Calculated properties

compound  space group  functional  result
Cu3KTe2  C2/m, #12  r2SCAN meta-GGA  EFG Vzz (K) -0.83 ×10²¹ V/m²; quadrupole asymmetry parameter for potassium 0.32; absolute value of eQV_zz/h at the potassium nucleus 1.22 MHz; highest zero-field quadrupole resonance frequency of the K nuclei 0.618 MHz
AlIn3F6  Fmmm, #69  r2SCAN meta-GGA  EFG Vzz (Al) -0.35 ×10²¹ V/m²; quadrupole asymmetry parameter for aluminum 0.41; absolute value of eQV_zz/h at the aluminum nucleus 1.22 MHz; highest zero-field quadrupole resonance frequency of the Al nuclei 0.356 MHz
AgRh(SO4)2  C2/m  r2SCAN meta-GGA  EFG Vzz (Ag) -4.77 ×10²¹ V/m²; quadrupole asymmetry parameter for silver 0.46; EFG Vzz (Rh) 2.20 ×10²¹ V/m²; quadrupole asymmetry parameter for rhodium 0.22; EFG Vzz (S) -2.79 ×10²¹ V/m²; quadrupole asymmetry parameter for sulfur 0.14
Pd5Mg2Y  I4/mmm, #139  r2SCAN meta-GGA  EFG Vzz (Y) -1.72 ×10²¹ V/m²; quadrupole asymmetry parameter for yttrium 0.00; EFG Vzz (Mg) -0.47 ×10²¹ V/m²; quadrupole asymmetry parameter for magnesium 0.00; absolute value of eQV_zz/h at the magnesium nucleus 2.26 MHz; highest zero-field quadrupole resonance frequency of the Mg nuclei 0.678 MHz